Calculated properties

According to r2SCAN, a (114) slab of ScPt5Al2 intermetallic in #139 has a work function of 4.92 eV.